Simulation summary

r2SCAN meta-GGA gives Ga$_{4}$N$_{3}$As (P3m1) (ε$_{biax}$ = +3% in the (10$\bar{1}$0) plane) a resistivity at 300 K of 30 μΩ cm.